According to r²SCAN+rVV10, BaTeI (Immm) has a bulk modulus B of 21 GPa.

At the DFT (r2SCAN) level, B5C2N5 (#51) shows a bulk modulus B of 131 GPa.

According to DFT (r2SCAN), niobium pentoxide (Nb2O5) (#85) has a bulk modulus B of 35 GPa.

At the DFT (r2SCAN) level, MoZrO5 (#15) shows a bulk modulus B of 37 GPa.

At the DFT (r2SCAN) level, Sc4La4PSe10Br (#1) shows a bulk modulus B of 63 GPa.

At the r²SCAN+U level, Ba4Mn3GaP8O28 (#1) shows a bulk modulus B of 58 GPa.

According to DFT (r2SCAN), La3O3(O2)2 (C2/m) has a bulk modulus B of 47 GPa.

At the DFT (r2SCAN) level, La2SiO4Te (Pbcm) shows a bulk modulus B of 108 GPa.

At the DFT (r2SCAN) level, AlMn2Si2 (#12) shows a bulk modulus B of 101 GPa.

At the DFT (r2SCAN) level, lead pyrotantalate (Pb2Ta2O7) (#13) shows a bulk modulus B of 118 GPa.

At the DFT (r2SCAN) level, TiMo2Al5Si (C2) shows a bulk modulus B of 139 GPa.

At the DFT (r2SCAN) level, Au13AgCu8Pd2 (#65) shows a bulk modulus B of 155 GPa.

According to r²SCAN+rVV10, ZnNa2SiSe3S (#1) has a bulk modulus B of 32 GPa.

At the DFT (r2SCAN) level, InNi3C (#63) shows a bulk modulus B of 157 GPa.

At the r²SCAN+rVV10 level, Al2BiTe4 (#126) shows a bulk modulus B of 22 GPa.

According to DFT (r2SCAN), Ti19N21 (Cm) has a bulk modulus B of 264 GPa.